- AlPSSe3 in P1, no. 1: PBEsol+D3(BJ) electron effective mass 0.75 electron masses